Computed values

Task: estimate the r2SCAN meta-GGA result for the (100) surface of Ga2Te5 in I4/m (7.9 Å film).
Answer: electron affinity 4.08 eV

Q: What does SevenNet-l3i5 (machine-learned potential) give for a neutral Ti-site vacancy (VTi) in ScTiCo$_{4}$ in F$\bar{4}$3m (24-atom supercell, elemental reference states)?
A: The formation energy is 2.15 eV.

Task: estimate the r2SCAN+D3(BJ) result for W$_{2}$Mo$_{2}$Se$_{3}$Te$_{5}$ in Pm.
Answer: formation energy -0.32 eV/atom

Q: What does GFN1-xTB (tight binding) give for ZrMoTi$_{6}$S$_{16}$ in Immm (remark: doubtful: it relaxed to a cell whose proportions differ from the given one's by over 8%)?
A: The volume is 19.1 Å³/atom.

Task: estimate the GGA-PBEsol result for an YMnSi(100) slab in P4/nmm (9.7 Å thick film).
Answer: density of states within about 0.2 eV of the Fermi level 0.840 states/eV per atom, spin polarisation near the Fermi level -7.98 % and largest spin moment on one atom 2.135 μB

Q: What does rSCAN give for a CsNbF$_{6}$(11$\bar{2}$0) slab in R$\bar{3}$ (8.0 Å thick film)?
A: The ionization energy is 10.15 eV.

Task: estimate the rSCAN result for Ba$_{2}$SrHf$_{2}$TiO$_{9}$ in Cmmm (remark: doubtful: it includes the strain energy of another functional's geometry).
Answer: formation energy -3.65 eV/atom

Task: estimate the PBE+D3(BJ) result for InSbSeTe$_{2}$ in R3m (remark: without LO-TO splitting).
Answer: highest zone-center phonon frequency 171 cm-1